Simulation summary

Q: What does HSE12 give for a sheet of CdI2-type calcium iodide (4 layers thick)?
A: The calculated VBM–CBM gap is 5.20 eV.
In experiments on bulk CaI2 (P-3m1), the band gap is 6.0 eV.

Task: estimate the HSE06 result for the (1 1 0) face of Cd1 Na1 S3 Sb1 (No. 15) (slab thickness = 8.5 Å).
Answer: calculated VBM–CBM gap 1.27 eV

Q: What does PBEsol give for the (1 0 0) face of Ir1 La1 Pt1 Si2 (No. 129) (slab thickness = 8.4 Å)?
A: The calculated VBM–CBM gap is 0.00 eV.

Q: What does HSE06 give for the (1 0 1) face of Al3 Fe2 Mn1 (No. 123) (slab thickness = 5.4 Å)?
A: The calculated VBM–CBM gap is 0.00 eV.

Task: estimate the HSE06 result for the (112̄0) face of Co1 Ni3 Pt2 (No. 156) (slab thickness = 3.9 Å).
Answer: calculated VBM–CBM gap 0.00 eV

Task: estimate the HSE06 result for the (0 0 1) face of F1 Fe1 O3 Te1 (No. 14) (slab thickness = 12.3 Å) (remark: not the ground state).
Answer: calculated VBM–CBM gap 2.58 eV

Task: estimate the HSE06 result for Cu2 Ni1 Sr1 (No. 166).
Answer: calculated VBM–CBM gap 0.00 eV

Q: What does r2SCAN give for the (001) surface of TiNiAs (Pnma) (10.6 Å film)?
A: The calculated VBM–CBM gap is 0.00 eV.

Q: What does r2SCAN give for KAu (Pm-3m)?
A: The calculated VBM–CBM gap is 0.00 eV.

Q: What does PBEsol+DMFT give for Ba1 Co1 O8 V2 (No. 147)?
A: The calculated VBM–CBM gap is 0.40 eV.

Task: estimate the LDA result for the (100) surface of Al4PAs2Sb (I-42m) (14.4 Å film).
Answer: calculated VBM–CBM gap 0.27 eV

Task: estimate the LDA result for chalcopyrite zinc germanium arsenide (remark: doubtful: the gap is so narrow that the bands may be crossed or inverted).
Answer: calculated VBM–CBM gap 0.03 eV
In experiments on ZnGeAs2 (I-42d), the band gap is 1.15 eV.

Q: What does HISS give for the (0 0 1) face of In1 Rh4 Sn6 (No. 121) (slab thickness = 9.7 Å)?
A: The calculated VBM–CBM gap is 0.00 eV.

Q: What does HSE12s give for the (101̄0) face of Bi2 Pd1 Y6 (No. 189) (slab thickness = 21.7 Å)?
A: The calculated VBM–CBM gap is 0.00 eV.

Q: What does r2SCAN give for the (112̄0) face of As2 Cd2 Ra1 (No. 164) (slab thickness = 4.5 Å)?
A: The calculated VBM–CBM gap is 1.13 eV.

Task: estimate the HSE06 result for the (1 0 0) face of Ba1 Ge2 Mg1 Pt1 (No. 119) (slab thickness = 8.8 Å).
Answer: calculated VBM–CBM gap 0.00 eV

Q: What does HSE06 give for the (112̄0) face of Al1 C1 Nb1 Zr1 (No. 187) (slab thickness = 4.8 Å)?
A: The calculated VBM–CBM gap is 0.00 eV.

Q: What does r2SCAN give for the (110) surface of RhAu2Zn3 (P4/mmm) (6.4 Å film)?
A: The calculated VBM–CBM gap is 0.00 eV.

Task: estimate the HSE06+D3(BJ) result for ordered AgBr₀.₅Cl₁.₅ (No. 6).
Answer: calculated VBM–CBM gap 0.00 eV

Task: estimate the HSE06 result for In2Ga3AsSb4 (Imm2).
Answer: calculated VBM–CBM gap 0.31 eV

Task: estimate the HISS result for the (100) surface of CdHg4SeTe4 (Imm2) (9.1 Å film).
Answer: calculated VBM–CBM gap 1.48 eV

Q: What does HSEsol give for a sheet of BiInSb2Se6 (Cm) (2 layers)?
A: The calculated VBM–CBM gap is 0.96 eV.

Task: estimate the HSE06 result for Al5 Rh4 Ti1 (No. 123).
Answer: calculated VBM–CBM gap 0.00 eV

Q: What does HISS give for the (1 0 0) face of ordered Mg₀.₄Zn₀.₆S (No. 44) (slab thickness = 7.7 Å)?
A: The calculated VBM–CBM gap is 4.43 eV.

Q: What does BLYP give for TaNb3As2P2 (Cm)?
A: The calculated VBM–CBM gap is 0.00 eV.

Q: What does HSE06 give for the (110) surface of LaYAgAl (F-43m) (5.2 Å film)?
A: The calculated VBM–CBM gap is 0.00 eV.

Task: estimate the HSE12s result for Rh1 Sn2 (No. 225).
Answer: calculated VBM–CBM gap 0.00 eV
Experiment gives Rh1 Sn2 (C16, I4/mcm) a band gap of 0 eV (a metal, no gap).

Task: estimate the HSE06 result for the (101̄0) face of Bi1 Mg3 Y4 (No. 166) (slab thickness = 7.7 Å).
Answer: calculated VBM–CBM gap 0.00 eV

Q: What does HSE12s give for the (0001) face of Mo1 V4 (No. 166) (slab thickness = 13.0 Å)?
A: The calculated VBM–CBM gap is 0.00 eV.

Task: estimate the r2SCAN result for As3 Ca2 Li8 P1 (No. 6).
Answer: calculated VBM–CBM gap 1.36 eV

Q: What does HSE06 give for the (0 1 0) face of cadmium telluride (No. 61) (slab thickness = 4.6 Å)?
A: The calculated VBM–CBM gap is 2.99 eV.
As measured, bulk CdTe (zincblende, F-43m) has a band gap of 1.4 eV.

Q: What does PBEsol give for a (110) film of Ga2 Ir1 Sc1 (ca. 8 Å thick, in the ordered crystal's own setting, outermost Sc sites occupied by Mg)?
A: The calculated VBM–CBM gap is 0.00 eV.